SevenNet-l3i5 (machine-learned potential) run on Rh₂SrB₂N (I4/mmm) (remark: without LO-TO splitting) finished: ω_max(Γ) = 1082 1/cm